First-principles data

| compound | symmetry | case | functional | result |
|---|---|---|---|---|
| HfNbSi2C4 | P3m1 | -2.25% biaxial strain in the (0001) plane | r2SCAN | frequency of the lowest Γ-point optical mode (negative values denote imaginary frequencies) 34.46 cm⁻¹ |
| Ta3NbPt4 | Fmm2 | - | PET-OMAD-S (machine-learned potential) | transverse acoustic velocity vT in polycrystalline form 2.421 km s⁻¹; Debye temperature (elastic) 320.3 K |
| LaPtNiSi | R3m | - | HISS+SOC | calculated electronic band gap 0.00 eV |
| 2H-SiC | P6_3mc | -0.75% equibiaxial strain in (11-20) | r2SCAN | strain energy Es 2.179 meV/atom; half-trace of the in-plane stress tensor (compression negative) -4.453 GPa |
| zinc-blende MgTe | - | +2.4% axial strain in the [110] direction | r2SCAN | strain energy Es 2.229 meV/atom; σ (uniaxial, tension positive) 0.877 GPa |
| NiZrO3 | R-3 | +1% equibiaxial strain in (10-10) | r²SCAN+rVV10 | net magnetization 0.40 μB/atom |
| La2Au | Fm-3m | - | SevenNet-0 (machine-learned potential) | longitudinal wave velocity of the polycrystalline aggregate 2.631 km s⁻¹; transverse acoustic velocity vT in polycrystalline form 0.937 km s⁻¹; Debye temperature (elastic) 98.03 K |
| HfZr2O6 | Cm | - | PBEsol | G_Hill 53.08 GPa; Young's modulus (Voigt–Reuss–Hill average) 141.8 GPa; Poisson's ratio (Hill) 0.335; longitudinal wave velocity of the polycrystalline aggregate 5.856 km s⁻¹; transverse acoustic velocity vT in polycrystalline form 2.915 km s⁻¹ |